monoclinic InAl₃N₂AsP (Pm, #6) was studied in r²SCAN (remark: doubtful: it includes the strain energy of another functional's geometry), where its energy of mixing ΔE_mix (reference states: InAl₃N₂P₂ and InAl₃N₂As₂, both in space group Pm) equals 2.716 meV atom⁻¹.